| Formula | Case | Functional | Result |
|---|---|---|---|
| the second intermediate in the aqueous oxidation of the Si-H bond of Si(OH)-H on an edge of a ten-atom cage cut from silicon and capped with H, as on a (100) face (a cluster model of silicon) by H2O2 with HCl | 3 further explicit waters, etchant at 1 mol/L, its parts already together, multistep oxidation; at this point: adduct | B3LYP-D4/C-PCM | Si-H bond distance (bond to the leaving group) 1.479 Å |
| the gas-phase oxidative addition Pt(CH2CHCH2)2 + SiHCl3 → PtH(CH2CHCH2)2(SiCl3) | - | ωB97X-D3(BJ) | Si–H distance in the product (broken bond) 2.49 Å; MBO of the broken Si–H bond in the product 0.14; distance between the newly bonded Pt and Si atoms in the product 2.27 Å; Mayer bond order of the new Pt-Si bond in the product 0.87; distance between the newly bonded Pt and H atoms in the product 1.58 Å; Mayer bond order of the new Pt-H bond in the product 0.78 |
| second intermediate in the aqueous cleavage of the Si-H bond of Si(SiH3)F2-H (a cluster model of silicon) by acid hydrolysis with H3O⁺ | 3 further explicit waters, etchant at 1 mol/L, associative path; at this point: adduct | B3LYP-D4/C-PCM | Si-H bond distance (bond to the leaving group) 1.480 Å; new-bond length d(Si–O) 1.716 Å; ∠(new bond, bond to LG) 116 ° |
| bimolecular gas-phase abstraction step Br + SiH₂I₂ → SiHI₂ + HBr | - | ωB97X-D3(BJ) | R_Si–H (reacting bond in reactant 1) 1.48 Å; Si-H Mayer BO (reacting bond, reactant 1) 0.94; atomic charge of Si in the first reactant from Hirshfeld population analysis 0.24 e |
| the fourth transition state in the aqueous cleavage of the Si-H bond of SiH(NH2)2-H (a cluster model of hydrogen-rich nitride or polysilazane) by F⁻ | 3 further explicit waters, etchant at 1 mol/L, associative path; at this point: Si-N breaks and H transfer | B3LYP-D4/C-PCM | Si-H bond distance (bond to the leaving group) 3.500 Å; imag. freq. (abs. value) 1320 1/cm |
| transition state of the gas-phase protolysis SiH3N(CH3)2 + (CH3)3CNH2 → SiH2(N(CH3)2)(NHC(CH3)3) + H2 | along the singlet reaction coordinate | ωB97X-D3(BJ) | length of the Si-H bond being cleaved 1.92 Å; Si–H Mayer BO (bond being broken) 0.43; length of the H-N bond being cleaved 1.24 Å; H–N Mayer BO (bond being broken) 0.44; length of the developing silicon–nitrogen bond 1.87 Å; Mayer bond order between the bond-forming Si and N atoms 0.72 |
| first transition state in the aqueous oxidation of the Si-H bond of SiH2(SiH3)-H (a cluster model of silicon) by H2O2 with F⁻ | 3 further explicit waters, etchant at 1 mol/L, its parts already together, multistep oxidation; at this point: Si-F forms | B3LYP-D4/C-PCM | Si-H bond distance (bond to the leaving group) 1.532 Å; imag. freq. (abs. value) 78 1/cm; r(Si–F, forming) 2.261 Å; angle between the incoming and leaving groups at the reaction center 178 ° |
| SiH₂IN(CH₃)₂ + HI → SiHI₂N(CH₃)₂ + H₂ (gas-phase protonolysis) | - | ωB97X-D3(BJ) | R_Si–H (reacting bond in reactant 1) 1.48 Å; Si-H Mayer BO (reacting bond, reactant 1) 0.95; atomic charge of Si in the first reactant from Hirshfeld population analysis 0.32 e; H–I bond length (reacting bond, second reactant) 1.61 Å; H-I Mayer BO (reacting bond, reactant 2) 0.99 |
| the gas-phase ligand exchange SiHCl3 + SiF4 → SiCl3F + SiHF3 | - | ωB97X-D3(BJ) | R_Si–H (reacting bond in reactant 1) 1.47 Å; Si-H Mayer BO (reacting bond, reactant 1) 0.94; atomic charge of Si in the first reactant from Hirshfeld population analysis 0.35 e; Si–F bond length (reacting bond, second reactant) 1.57 Å; Si-F Mayer BO (reacting bond, reactant 2) 1.20; Hirshfeld (stockholder) charge of silicon in the second reactant 0.69 e |
| first transition state in the aqueous oxidation of the Si-H bond of SiH(GeH3)2-H (a cluster model of SiGe) by H2O2 with HF | 3 further explicit waters, etchant at 1 mol/L, its parts already together, multistep oxidation; at this point: Si-O forms and H transfer | B3LYP-D4/C-PCM | Si-H bond distance (bond to the leaving group) 1.496 Å; imag. freq. (abs. value) 206 1/cm; r(Si–O, forming) 1.911 Å; angle between the incoming and leaving groups at the reaction center 81 ° |
| the gas-phase protolysis SiHCl(CH3)2 + H2 → SiH2ClCH3 + CH4 | - | ωB97X-D3(BJ) | Si-H distance (new bond, first product) 1.48 Å; Mayer bond index for the Si-H bond formed in the first product 0.95; Hirshfeld charge of Si in the first product 0.35 e; distance between the newly bonded H and C atoms in the second product 1.10 Å; Mayer bond order of the new H-C bond in the second product 1.00 |
| the transition state in the aqueous oxidation of the Si-H bond of SiH-H on an edge of a ten-atom cage cut from silicon and capped with H, as on a (100) face (a cluster model of silicon) by H2O2 with HCl | 3 further explicit waters, etchant at 1 mol/L, its parts already together, one-step oxidation; at this point: Si-O forms, H-O forms, Si-H breaks, O-O breaks and H transfer | B3LYP-D4/C-PCM | Si-H bond distance (bond to the leaving group) 1.575 Å; imag. freq. (abs. value) 797 1/cm; r(Si–O, forming) 2.952 Å; angle between the incoming and leaving groups at the reaction center 9 ° |